{"compound": "reaction Ru(cymene)(chd)(g) + 7 HCOOH(g) → Ru(s) + 14 CO(g) + 9 CH4(g)", "system": "chd: 1,3-cyclohexadiene, cymene: p-cymene", "method": "ωB97M-V with measured sublimation enthalpies", "remark": "this method missed its lab check", "reaction enthalpy at 298 K [eV]": 2.99}
{"compound": "cubic C", "space_group": "Fd-3m, no. 227", "system": "substitutional beryllium impurity", "method": "DD-RSH-CAM", "zero phonon line (electron capture at charge -1) [eV]": 3.23, "relaxation energy (electron capture at charge -1) [eV]": 0.30, "mean phonon energy (electron capture at charge -1) [meV]": 138, "lower bound on the Huang Rhys factor (electron capture at charge -1)": 2.2, "classical barrier to nonradiative capture (electron capture at charge -1) [eV]": 7.06, "emission peak if radiative (electron capture at charge -1) [eV]": 2.93}
{"compound": "aqueous acid–base equilibrium [Ti(C2O4)(OH)2(H2O)2] ⇌ H⁺ + [Ti(C2O4)(OH)3(H2O)]⁻", "system": "ligand, in any protonation state: oxalate", "method": "ωB97M-V/C-PCM//B3LYP-D4 with no outer waters and a literature proton hydration energy", "remark": "the same calculation in ωB97M-V/SMD missed its lab check", "pKa at 25 °C": -1.7}
{"compound": "wurtzite-structure GaN containing 8.33 at.% zinc and 8.33 at.% titanium relative to total cations", "system": "stress-free, one quasi-random Ga40Zn4Ti4N48 cell", "method": "r2SCAN+rVV10", "density [g/cm³]": 5.919, "effective polar phonon frequency (perpendicular to c) [cm-1]": 542, "effective polar phonon frequency (along c) [cm-1]": 504}
{"compound": "substitutional defect Pd_Mo in an unsupported 2H-MoTe2 sheet one monolayer thick", "method": "HSE06", "remark": "the spin is unsure; may be a broken-symmetry spin state; such sites, shapes and spins missed their lab check", "net spin moment (charge +2) [μB]": 0.0, "net spin moment (charge 0) [μB]": 2}
{"compound": "RuAl", "space_group": "Pm-3m", "system": "interstitial P, most stable site, P next to 2 Al and 4 Ru, P taken from P2 gas", "method": "r2SCAN", "remark": "not checked against measurements", "solution energy (without zero-point energy) [eV]": 1.83, "solution energy (with zero-point energy) [eV]": 1.90}
{"compound": "Mo((CH3)3CN)2(N(CH3)2)(NH2) adsorbed on Mo/N-terminated β-Mo2N(001)", "method": "rev-vdW-DF2", "net Bader charge on the adsorbate [e]": -1.27, "work function change on adsorption (one adsorbate per 1.62 nm²) [eV]": -0.91, "highest harmonic wavenumber of the adsorbate [cm-1]": 3455}
{"compound": "H-Si(100) (2×1, singly terminated dimer atoms) relative to a-SiO2 at a surface OH coverage of 4.1 nm⁻²", "system": "initial uptake of HfCl4 after the inhibitor (dimethylamino)trimethylsilane (100 Pa; a full layer wherever it stays), precursor at 10 Pa", "method": "transition-state theory on HSE06-D3(BJ)//r2SCAN+rVV10 (no better than guessing on published processes)", "remark": "r2SCAN+rVV10 missed its lab check on sticking probabilities; first steps on ideal surfaces, not a film's selectivity; one patch of a glass that a learned potential made; the limits are for a further step that takes 1 s or no time; the slab has a lower form; this approach missed its lab check on selectivity; uptake on SiO2 may be too high", "lower limit of log10 of the uptake rate on H-terminated Si over that on SiO2 (150 °C)": -2.6, "lower limit of log10 of the uptake rate on H-terminated Si over that on SiO2 (250 °C)": -1.9, "upper limit of log10 of the uptake rate on H-terminated Si over that on SiO2 (150 °C)": 3.2, "upper limit of log10 of the uptake rate on H-terminated Si over that on SiO2 (250 °C)": 2.7}
{"compound": "MgCp2 adsorbed on Si(100)-(2×1), with one Cl on each dimer atom", "system": "coverage 0.85 per nm², intact", "method": "r2SCAN+rVV10", "deformation energy of the surface [eV]": 0.00, "deformation energy of the adsorbate [eV]": 0.00, "interaction energy of the deformed adsorbate and surface [eV]": -0.48, "nonlocal dispersion term of the adsorption energy [eV]": -0.35}
{"compound": "nitrogen substituting for oxygen in amorphous indium gallium zinc oxide (In:Ga:Zn = 1:4:1)", "system": "at an O site originally bonded to Ga at 1.85 Å, Ga at 1.90 Å, Ga at 2.13 Å, Zn at 2.20 Å, Fermi level at the conduction band minimum, against ½N2 and ½O2", "method": "DD-PBE0", "remark": "a learned potential made the glass; not checked against measurements, and a related check on crystals missed; a single hole may be bound too weakly; one site in one model", "formation energy (charge 0) [eV]": 4.72}
{"compound": "transformation of H2O plus Ga(OH)2(SbH2)(H2O) into Ga(OH)3(H2O) plus SbH3 under aqueous conditions", "system": "undissociated molecules at 1 mol/L in pure water, no explicit solvent", "method": "LC-ωPBE-D3(BJ)/SMD//B3LYP-D4", "remark": "checked against only a few measurements", "Gibbs energy of reaction at 25 °C [kJ/mol]": -0.6}
{"compound": "Y3PbC", "space_group": "Pm-3m", "system": "r2SCAN structure", "method": "r2SCAN + SOC", "ballistic conductance per area (across the (001) plane) [×10¹⁵ S/m²]": 0.357, "ballistic conductance per area (across the (110) plane) [×10¹⁵ S/m²]": 0.338, "ballistic conductance per area (across the (111) plane) [×10¹⁵ S/m²]": 0.336}
{"compound": "reactant complex of the gas-phase reaction RuCp2 + Si(OH)3(Si(OH)3) → Ru(Si(OH)3)Cp + Si(OH)3(cyclo[CHCHCHCHCH])", "system": "singlet; second reactant: a molecular model of an oxygen vacancy, which is an Si-Si bond; surface modeled: silica", "method": "ωB97X-D3(BJ)", "Ru-C distance (bond that the reaction breaks) [Å]": 2.16, "Ru-C Mayer bond order (bond that the reaction breaks)": 2.48, "Si-Si distance (bond that the reaction breaks) [Å]": 2.33, "Si-Si Mayer bond order (bond that the reaction breaks)": 0.89, "Ru-Si distance (bond that the reaction forms) [Å]": 4.40, "Ru-Si Mayer bond order (bond that the reaction forms)": 0.00}
{"compound": "amorphous Ga-Zn mixed oxide with a molar Ga-to-Zn ratio of 1:5", "system": "O atom (bonded to 1 Ga and 3 Zn; 3.85 Å from the defect) at an O vacancy (charge 0; the missing O was bonded to 1 Ga and 2 Zn; nearest metals Ga at 1.6 Å, Zn at 1.7 Å, Zn at 2.4 Å, Zn at 2.8 Å and Zn at 2.8 Å)", "method": "LAK on r2SCAN geometries", "remark": "such values missed their lab check; a learned potential made the glass", "quadrupole coupling C_Q of ¹⁷O [MHz]": -2.87}
{"compound": "clean Cu(100) single-crystal surface", "system": "ordered monolayer of the phosphonic acid C12H27O3P (R-PO(OH)2 → RPO3* + H2, R = dodecyl), 5.26 molecules per nm², 2 per cell", "method": "rev-vdW-DF2", "remark": "this kind of calculation missed its lab check; such tilts were far too large", "mean tilt of the tails from the surface normal [degrees]": 29}
{"compound": "gaseous InCl2(NSi2H6)", "system": "name: dichloro(disilylamido)indium", "method": "ωB97M-V//ωB97X-D3(BJ)", "In 5s share of the extra electron's orbital in the relaxed anion [%]": 37, "In 5p share of the extra electron's orbital in the relaxed anion [%]": 25, "Cl 3p share of the extra electron's orbital in the relaxed anion [%]": 21, "N 2p share of the extra electron's orbital in the relaxed anion [%]": 7, "share of the extra electron's orbital in the relaxed anion that lies outside the free atoms' occupied shells [%]": 6, "root-mean-square radius of the extra electron's orbital in the relaxed anion [Å]": 2.1}